With DFT (PBEsol), we obtain for YAuGe (space group P63mc) a density of 9.78 g/cm³ and a states at Fermi level of 0.15 per eV per atom.